First-principles data

Task: estimate the r²SCAN result for the Nb4NiGa(100) surface (#124) (no spin).
Answer: E_surf 2.6 J/m2

Q: What does r2SCAN+rVV10 give for the (0001) surface of Ca2In2S5 (P-3m1)?
A: The electron affinity χ from a semilocal functional is 4.82 eV and the ionization potential (semilocal DFT) is 5.91 eV.

Task: estimate the r2SCAN+rVV10 result for CsGdHgTe3 (Cmcm).
Answer: conduction-band density of states effective mass 0.36 m0, valence-band DOS effective mass 0.74 m0, closest approach in energy of the next band to the lowest conduction band in the vicinity of the CBM 0.23 eV, lightest principal electron mass 0.23 m0, effective electron mass mn* in the direction of largest mass 0.75 m0 and energy separation between the CBM and the opposite-spin conduction band edge 0.00 eV

Task: estimate the r2SCAN+rVV10 result for the Ca3PbS4(010) surface (#47) (remark: from the mean of two faces 0.5 eV apart).
Answer: electron affinity χ from a semilocal functional 2.26 eV and ionization potential (semilocal DFT) 4.35 eV

Q: What does r²SCAN give for CdZn7S8 (#216)?
A: The r2SCAN high-frequency relative permittivity is 5.45.

Q: What does r²SCAN give for SrMgF4 (Cmc21)?
A: The total magnetic moment per atom is 0.0 μ_B/atom.

Q: What does r²SCAN give for the HfPdGe(11-3) surface (#11)?
A: The E_surf is 1.7 J/m2.

Task: estimate the r²SCAN result for the NaNdOsH6(111) surface (#216).
Answer: E_surf 0.9 J/m2

Q: What does r²SCAN give for PrThRh2 (#38)?
A: The bulk modulus B0 is 101 GPa.

Task: estimate the HSE06 result for protoenstatite (magnesium metasilicate).
Answer: calculated smallest valence-to-conduction band separation at the same k-point 6.63 eV
Experimentally, MgSiO3 (enstatite, Pbca) has a band gap of 8.8 eV (300 K, normal-incidence specular reflectance).

Q: What does r²SCAN give for GdClF2 (Cmcm)?
A: The formation energy from the elements is -3.8 eV atom⁻¹.

Task: estimate the r²SCAN result for LuSiB (#187).
Answer: volume per atom 14 Å³ per atom